Crystal  Case  Functional  Remark  Molecular adsorption energy (negative if bound) [eV]
(101) surface of α-cristobalite SiO₂ at a coverage of 4.9 NH₂ nm⁻²  butanethiol adsorbed, 1.63 nm² of surface per supercell  r2SCAN+rVV10  not checked against measurements; the slab has a lower form; the surface is metastable, as it has a lower form  -0.66